V_O–Cl complex near the a-SiO$_{2}$/a-InGaZnO$_{4}$ interface, within non-crystalline InGaZnO$_{4}$, 2.2 Å from interface no. 1 by HSE (remark: one site in one model; shallow levels aren't counted) -> stable charge state q for any E$_{F}$ in the a-InGaZnO$_{4}$ gap 1 e
V_O–Cl complex near the a-Al$_{2}$O$_{3}$/a-InGaZnO$_{4}$ interface, within non-crystalline InGaZnO$_{4}$, 1.5 Å from interface no. 1 by HSE (remark: one site in one model; shallow levels aren't counted) -> stable charge state q for any E$_{F}$ in the a-InGaZnO$_{4}$ gap 1 e